Simulation summary

Formula & Symmetry & Theory & Result \\
\hline
Ca$_{2}$Ni$_{9}$B & No. 191 & r²SCAN & volume 13 Å³ per atom \\
ordered RuGe$_{0.5}$Si$_{0.5}$ & No. 4 & r²SCAN & volume 14 Å³ per atom \\
Cu$_{6}$SnO$_{8}$ & No. 225 & r2SCAN+U & net moment 0.0 μB per atom \\
In$_{2}$(O$_{2}$)F$_{4}$ & No. 12 & G₀W₀@r2SCAN & calculated band gap by G0W0 4.85 eV \\